Formula, Space group, Theory, Result
Sr₈Y₃Cu₈GaNb₄O₃₂, "Imm2, #44", r²SCAN+U, largest atomic moment 0.61 μB; magnetisation 0.00 T; lead of parallel spins over the best other order -147 meV per magnetic atom
Ag₄TeS₅, "P1̄, #2", a fit to the RPA's screening (on r²SCAN's bands), inverse range of the screening 1.27 Å⁻¹